Simulation summary

1. crystalline TaWN2–a-HfSiO4 interface, with 7 interfacial O atoms per nm²: r²SCAN with HSE06 band edges (remark: a learned potential made the glass; doubtful) hole Schottky barrier 3.191 eV
2. crystalline Ti3Pt on amorphous Al2O3 with 2 O/nm² between them: r²SCAN with HSE06 band edges (remark: a learned potential made the glass; doubtful) hole Schottky barrier 4.428 eV
3. crystalline MoNi–a-HfSiO4 interface, with 2 interfacial O atoms per nm²: r²SCAN with HSE06 band edges (remark: a learned potential made the glass; doubtful) hole Schottky barrier 4.306 eV
4. crystalline Al3W on amorphous ZrO2: r²SCAN with HSE06 band edges (remark: a learned potential made the glass; doubtful) hole Schottky barrier 4.175 eV
5. amorphous Pr0.7Ta0.3O1.8 on GaN: r²SCAN with hybrid band edges (remark: a learned potential made the glass; 4f levels left out) hole injection barrier 0.615 eV
6. crystalline WN–a-ZrO2 interface: r²SCAN with HSE06 band edges (remark: a learned potential made the glass; doubtful) hole Schottky barrier 4.096 eV
7. amorphous Tb0.8B0.2O1.5 on 4H-SiC: r²SCAN with hybrid band edges (remark: a learned potential made the glass; 4f levels left out) hole injection barrier 2.323 eV
8. largely disordered Sc3Tl–a-HfO2 interface: r²SCAN with HSE06 band edges (remark: a learned potential made the glass; doubtful) hole Schottky barrier 4.537 eV